DFT results

Ti2Mo2CN3 (P3m1) | PET-OMat-S (machine-learned potential) | shear modulus (Hill average) 170.7 GPa | Young's modulus (Hill average) 426.7 GPa | elastic constant C11 473.7 GPa | elastic constant C12 144.4 GPa | elastic constant C13 176.7 GPa | elastic constant C33 658.3 GPa
TiVSi2 (Pmm2) | PBEsol (remark: doubtful: it includes the strain energy of another functional's geometry) | formation energy -0.48 eV per atom
Sc6GaC2Bi (P4/mmm), under uniaxial strain of +3% in the [001] direction, other dimensions fixed | PBEsol | calculated band gap 0.00 eV
W2MnFe (P4/mmm) | WC | magnetic moment 0.57 μB per atom
Sc2O3 (R-3c) | r²SCAN (remark: doubtful: it includes the strain energy of another functional's geometry) | formation energy -3.85 eV per atom; vs measured: Sc2O3 (Ia-3): formation enthalpy = -455.4 kcal/mol (298 K)
ordered ZnS0.25Se0.75 (R3m) | HSEsol | calculated band gap 2.42 eV
Mn2As (P4/nmm), +2.4% strain applied along the [110] axis | PBEsol | mean transverse strain -0.498 %
Sb2SeTe2, 2D form | r²SCAN (remark: doubtful) | ionization energy 5.10 eV
ordered Zr0.5Ti0.5S2 (P-3m1), +2.4% (0001) biaxial strain | MACE-MPA-0+D3(BJ) (machine-learned potential) | energy relative to the unstrained cell 11.85 meV/atom | mean in-plane stress, positive in tension 3.676 GPa
Ga2AlPAs2 (Pm), +2% (001) biaxial strain, out-of-plane dimension fixed | PBEsol | mean distance to the nearest neighbour 2.433 Å | shortest distance from Al to its first shell of neighbours 2.440 Å | longest distance from Al to its first shell of neighbours 2.475 Å
ZrPtS2Se2 (P-3m1), applied [1-100]–[11-20] shear of +6.75% | optB88-vdW | calculated band gap 0.00 eV
InS (P63/mmc), initial structure: wurtzite | r²SCAN+D3(BJ) (remark: doubtful: it includes the strain energy of another functional's geometry) | energy relative to the P63/mmc structure 273.9 meV/atom
L12 Ni3Mn, +0.5% (111) biaxial strain | PBE | density of states within about 0.2 eV of the Fermi level 1.038 states/eV per atom | spin polarisation near the Fermi level 9.61 % | largest spin moment on one atom 3.051 μB; vs measured: unstrained Ni3Mn (Pm-3m): ordered moment = 3.15 μB (for Mn, atomically ordered alloy, approximate value)
NaAuRe2O8 (I-4), at 3 GPa | r²SCAN | volume 13.1 Å³ per atom
VHfSi2 (Pmmm) | SCAN | volume 15.0 Å³ per atom
In2PBr (R3m) | PET-OMAD-S+D3(BJ) (machine-learned potential) | elastic constant C44 5.97 GPa | Poisson's ratio (Hill average) 0.322